{"formula": "HfTiSiGe", "sg": "P1", "case": "neutral Ge vacancy (next to 3 Hf, 2 Si and 4 Ti), 32-atom cell", "xc": "DFT (PBEsol)", "DOS near EF (about ±0.4 eV) [states/eV per atom]": 0.496}